Calculated properties

| formula | symmetry | case | theory | remark | result |
|---|---|---|---|---|---|
| AsCu₄ | I4/m | (100)-oriented surface, d_slab = 8.7 Å | BEEF-vdW | doubtful: it includes the strain energy of another functional's geometry | γ_surf 0.94 J m⁻² |
| CoHfSi₂Zr | I4̄m2 | - | PBEsol | doubtful: it relaxed to a cell whose proportions differ from the given one's by over 8% | bulk modulus B0 149 GPa |
| CrW | Imma | (001)-oriented surface, d_slab = 8.5 Å | r2SCAN | - | work function φ 4.85 eV |
| Co₃Ni | R3̄m | (112̄0)-oriented surface, d_slab = 4.9 Å | SevenNet-l3i5 (machine-learned potential) | - | γ_surf 2.66 J m⁻² |
| CHf₆O₂ | P3̄1m | - | HSE06 | - | bulk modulus B0 179 GPa |
| B₂Rh₅Sc₂V | P4/mbm | Mo at the vanadium position (Mo_V), substituted fraction x = 1/4 | SevenNet-l3i5 (machine-learned potential) | - | energy of substitution 0.93 eV |
| IrCoGa2 | P4/mmm | (110) surface, 6.3 Å film | r2SCAN | - | average nearest-neighbor distance 2.519 Å; slab thickness d between the centres of the outermost atoms 4.588 Å; min. internuclear distance 2.473 Å |
| In₂LaPd₄ | - | (101) thin film, ~9 Å thick, indexed on the ordered crystal's axes | PBEsol | - | work function φ 4.50 eV |